With ωB97M-V//ωB97X-D3(BJ), we obtain for the exchange reaction SiCl(CH$_{3}$)$_{3}$(g) + Al(CH$_{3}$)$_{3}$(g) → Si(CH$_{3}$)$_{4}$(g) + Al(CH$_{3}$)$_{2}$Cl(g) (remark: not checked against measurements) a reaction enthalpy at 298 K of -59.6 kJ/mol, a Gibbs energy of reaction at 100 °C and 1 bar of -55.7 kJ/mol, a Gibbs energy of reaction at 200 °C and 1 bar of -54.9 kJ/mol, a Gibbs energy of reaction at 300 °C and 1 bar of -54.2 kJ/mol and a Gibbs energy of reaction at 400 °C and 1 bar of -53.5 kJ/mol. With r2SCAN-D4//PBE0-D3(BJ), we obtain for the gas-phase reaction Bi(NEtMe)3 + H2O → Bi(NEtMe)2(OH) + HNEtMe (remark: not checked against measurements) a reaction enthalpy at 298 K of -30.3 kJ/mol. Calculations on the gas-phase protolysis MoH2Cp2 + HCl → MoH2CpCl + CpH with PBE0-D3(BJ)//ωB97X-D3(BJ) (remark: the same calculation in ωB97M-V missed its lab check on transition metals' reaction enthalpies) yield a reaction enthalpy at 298 K of 128.6 kJ/mol. With ωB97M(2)//PBE0-D3(BJ), we obtain for the gas-phase reaction BiH2(OEt) → BiH + EtOH (remark: not checked against measurements; spin-orbit coupling is treated only roughly) a reaction enthalpy at 298 K of 6.8 kJ/mol. Calculations on the gas-phase reaction Zr(CH3)2Cp2 → ZrCp2 + C2H6 with r2SCAN-D4//PBE0-D3(BJ) (remark: not checked against measurements) yield a reaction enthalpy at 298 K of 161.3 kJ/mol. With r2SCAN-D4//ωB97X-D3(BJ), we obtain for the gas-phase oxygen transfer Ru(chd)(CO)2 + N2O → RuO(chd)(CO)2 + N2 (chd: 1,3-cyclohexadiene) (remark: the same calculation in ωB97M-V missed its lab check on transition metals' reaction enthalpies; a species has a lower, rearranged form) a reaction enthalpy at 298 K of -118.9 kJ/mol. With PBE0-D3(BJ)//ωB97X-D3(BJ), we obtain for the gas-phase reaction MoCl5 + Si(NH2)4 → Mo(NH2)Cl4 + SiCl(NH2)3 (second reactant: a molecular model of an amino group; surface modeled: silicon nitride) (remark: not checked against measurements) a reaction enthalpy at 298 K of -65.0 kJ/mol. Calculations on the exchange reaction YCl$_{3}$(g) + BH$_{3}$(g) → YHCl$_{2}$(g) + BH$_{2}$Cl(g) with r2SCAN-D4//ωB97X-D3(BJ) (remark: not checked against measurements) yield a reaction enthalpy at 298 K of 134.1 kJ/mol. Calculations on the gas-phase reaction Hacac → CH3CCC(CH3)O + H2O (Hacac: acetylacetone (enol)) with r2SCAN-D4//PBE0-D3(BJ) (remark: not checked against measurements) yield a reaction enthalpy at 298 K of 204.8 kJ/mol. With CCSD(T)//PBE0-D3(BJ), we obtain for the gas-phase reaction CH3CCC(CH3)O → CH3C(O)CCCH2 + H (remark: not checked against measurements) a reaction enthalpy at 298 K of 378.7 kJ/mol. With ωB97M-V//ωB97X-D3(BJ), we obtain for the gas-phase ligand exchange Ga(CH3)3 + AlCl3 → Ga(CH3)2Cl + Al(CH3)Cl2 (remark: not checked against measurements) a reaction enthalpy at 298 K of -13.9 kJ/mol, a Gibbs energy of reaction at 100 °C and 1 bar of -20.3 kJ/mol, a Gibbs energy of reaction at 200 °C and 1 bar of -22.0 kJ/mol, a Gibbs energy of reaction at 300 °C and 1 bar of -23.8 kJ/mol and a Gibbs energy of reaction at 400 °C and 1 bar of -25.5 kJ/mol. Calculations on the gas-phase reaction SiEt4 + H2O → SiEt3(OH) + C2H6 with CCSD(T)//PBE0-D3(BJ) yield a reaction enthalpy at 298 K of -102.4 kJ/mol. Calculations on the gas-phase reaction Ge(dmap)2 + H2O → Ge(OH)(dmap) + Hdmap (dmap: 1-dimethylamino-2-propoxo) with ωB97M-V//PBE0-D3(BJ) (remark: not checked against measurements) yield a reaction enthalpy at 298 K of 26.8 kJ/mol, a Gibbs energy of reaction at 298 K and 1 bar of 11 kJ/mol, a Gibbs energy of reaction at 500 K and 1 bar of -1 kJ/mol and a Gibbs energy of reaction at 700 K and 1 bar of -13 kJ/mol. With ωB97M(2)//PBE0-D3(BJ), we obtain for the gas-phase reaction Y(iPr-amd)3 + H2O → Y(OH)(iPr-amd)2 + HiPr-amd (iPr-amd: N,N'-diisopropylacetamidinato) (remark: not checked against measurements) a reaction enthalpy at 298 K of 55.0 kJ/mol. With PW6B95-D3(BJ)//ωB97X-D3(BJ) (ωB97X-V for some structures), we obtain for the gas-phase oxidative addition MoCp(CO)(NO) + Si2H6 → Mo(SiH3)2Cp(CO)(NO) (remark: the same calculation in ωB97M-V missed its lab check on transition metals' reaction enthalpies) a reaction enthalpy at 298 K of -177.4 kJ/mol. Calculations on the gas-phase reaction HN(CH3)2 + Si(OH)3(Si(OH)3) → SiH(OH)3 + Si(OH)3(N(CH3)2) (second reactant: a molecular model of an oxygen vacancy, which is an Si-Si bond; surface modeled: silica) with r2SCAN-D4//ωB97X-D3(BJ) (remark: not checked against measurements) yield a reaction enthalpy at 298 K of -89.3 kJ/mol. With r2SCAN-D4//ωB97X-D3(BJ), we obtain for the gas-phase formation of SiCl$_{3}$NHC(CH$_{3}$)$_{3}$ and H$_{2}$ from SiHCl$_{3}$ and (CH$_{3}$)$_{3}$CNH$_{2}$ by protonolysis a reaction enthalpy at 298 K of -68.6 kJ/mol. With ωB97M-V//ωB97X-D3(BJ), we obtain for the gas-phase ligand exchange TaBr5 + SiH3N(CH3)2 → Ta(N(CH3)2)Br4 + SiH3Br (remark: not checked against measurements) a reaction enthalpy at 298 K of -43.0 kJ/mol, a Gibbs energy of reaction at 100 °C and 1 bar of -43.5 kJ/mol, a Gibbs energy of reaction at 200 °C and 1 bar of -43.5 kJ/mol, a Gibbs energy of reaction at 300 °C and 1 bar of -43.5 kJ/mol and a Gibbs energy of reaction at 400 °C and 1 bar of -43.5 kJ/mol. With ωB97M-V//PBE0-D3(BJ), we obtain for the gas-phase reaction InEt3 + H2O → InEt2(OH) + C2H6 (remark: not checked against measurements) a reaction enthalpy at 298 K of -77.9 kJ/mol, a Gibbs energy of reaction at 298 K and 1 bar of -78 kJ/mol, a Gibbs energy of reaction at 500 K and 1 bar of -80 kJ/mol and a Gibbs energy of reaction at 700 K and 1 bar of -82 kJ/mol. With ωB97M-V//ωB97X-D3(BJ), we obtain for the exchange reaction Ti(CH$_{3}$)Cl$_{3}$(g) + BH$_{3}$(g) → TiH(CH$_{3}$)Cl$_{2}$(g) + BH$_{2}$Cl(g) (remark: not checked against measurements) a reaction enthalpy at 298 K of 83.9 kJ/mol, a Gibbs energy of reaction at 100 °C and 1 bar of 72.2 kJ/mol, a Gibbs energy of reaction at 200 °C and 1 bar of 69.2 kJ/mol, a Gibbs energy of reaction at 300 °C and 1 bar of 66.2 kJ/mol and a Gibbs energy of reaction at 400 °C and 1 bar of 63.2 kJ/mol. With optB88-vdW//PBE0-D3(BJ), we obtain for the gas-phase reaction SiBr2I2 → SiBrI2 + Br (remark: not checked against measurements) a reaction enthalpy at 298 K of 328.1 kJ/mol. Calculations on the gas-phase reaction Al(C2H5)I2 → AlI2 + C2H5 with r2SCAN-D4//PBE0-D3(BJ) (remark: not checked against measurements) yield a reaction enthalpy at 298 K of 279.7 kJ/mol. Calculations on the gas-phase conversion of TiBr$_{4}$ to Ti(SiH$_{3}$)Br$_{3}$ via silylation by Si$_{2}$H$_{6}$ with release of SiH$_{3}$Br with CCSD(T)//ωB97X-D3(BJ) (remark: not checked against measurements) yield a reaction enthalpy at 298 K of 75.3 kJ/mol. Calculations on the gas-phase reaction Ni(dmamp)2 + NH3 → Ni(NH2)(dmamp) + Hdmamp (dmamp: 1-dimethylamino-2-methyl-2-propoxo) with r2SCAN-D4//PBE0-D3(BJ) (remark: not checked against measurements; a ground state's spin is unsure; the program warned about an electronic state) yield a reaction enthalpy at 298 K of 120.6 kJ/mol. With ωB97M-V//PBE0-D3(BJ), we obtain for the gas-phase reaction AlH(CH3)Cl → Al(CH3) + HCl (remark: this method missed its lab check) a reaction enthalpy at 298 K of 268.6 kJ/mol. Calculations on the gas-phase formation of Cu(NH$_{2}$NH) and HCl from CuCl and N$_{2}$H$_{4}$ by protonolysis with ωB97M-V//ωB97X-D3(BJ) (remark: this method missed its lab check on transition metals' reaction enthalpies) yield a reaction enthalpy at 298 K of 148.1 kJ/mol, a Gibbs energy of reaction at 100 °C and 1 bar of 146.8 kJ/mol, a Gibbs energy of reaction at 200 °C and 1 bar of 146.1 kJ/mol, a Gibbs energy of reaction at 300 °C and 1 bar of 145.3 kJ/mol and a Gibbs energy of reaction at 400 °C and 1 bar of 144.3 kJ/mol. With PBE0-D3(BJ)//ωB97X-D3(BJ), we obtain for the gas-phase reaction MoF6 + cyclo[CH2SiH2CH2SiH2] → Mo(CH2SiH2CH2SiH2F)F5 (second reactant: a molecular model of a carbosilane ring of two Si; surface modeled: a low-k organosilicate) (remark: not checked against measurements) a reaction enthalpy at 298 K of -103.9 kJ/mol. Calculations on the gas-phase reaction Ru(tmm)(CO)3 → Ru(CO)3 + tmm (tmm: trimethylenemethane) with rev-vdW-DF2//PBE0-D3(BJ) (remark: not checked against measurements; a species has a lower, rearranged form) yield a reaction enthalpy at 298 K of 428.9 kJ/mol. Calculations on the gas-phase ligand exchange WCl6 + SiH2Cl2 → WHCl5 + SiHCl3 with PW6B95-D3(BJ)//ωB97X-D3(BJ) (remark: not checked against measurements) yield a reaction enthalpy at 298 K of -6.4 kJ/mol. With r2SCAN-D4//ωB97X-D3(BJ), we obtain for the gas-phase reaction SiCl(CH3)3 + SiH(NH2)3 → SiH(CH3)3 + SiCl(NH2)3 (second reactant: a molecular model of a hydride on nitride; surface modeled: silicon nitride) (remark: not checked against measurements) a reaction enthalpy at 298 K of -2.5 kJ/mol. Calculations on the gas-phase oxidative addition Ru(C2H5)Cp(CO) + HI → RuH(C2H5)CpI(CO) with r2SCAN-D4//ωB97X-D3(BJ) (remark: the same calculation in ωB97M-V missed its lab check on transition metals' reaction enthalpies; a species has a lower, rearranged form) yield a reaction enthalpy at 298 K of -91.4 kJ/mol. Calculations on the gas-phase reaction Nb(CH3O)5 → Nb(CH3O)3(HCHO) + CH3OH with CCSD(T)//PBE0-D3(BJ) (remark: not checked against measurements) yield a reaction enthalpy at 298 K of 153.3 kJ/mol.